Simulation summary

Crystal  Space group  Case  Method  Result
FeCo2As3  Pnma  -  DFT (r2SCAN)  modulus of elasticity in shear 86 GPa; E-modulus 212 GPa
Be2Mo(211) slab  Fd-3m  -  DFT-PBEsol  specific surface energy 3.41 J/m^2
BeZn3Se4  P-4m2  -  r2SCAN+rVV10  modulus of elasticity in shear 34 GPa; E-modulus 89 GPa
MgAs2O5  P-1  -  DFT (r2SCAN)  ρ 3.62 g/cc; decomposition energy ΔEd (compound minus competing phases) 40 meV/atom; E_coh 4.47 eV per atom
Pa4Re7Ge6  Im-3m  (111) surface  RPBE  adsorption energy of atomic nitrogen at the GGA-RPBE level -1.38 eV
Fe12SiO27H26  Cm  -  r2SCAN+U+rVV10  magnetic moment per atom 0.48 μB/atom
Cu4V5  Fmmm  -  DFT (r2SCAN)  ρ 7.54 g/cc; E_coh 4.31 eV per atom; density of states at the Fermi energy 0.872 per eV per atom
TiSc10Bi11AcPbO36  P1  -  DFT (r2SCAN)  cell volume per atom 13.9 Å^3/atom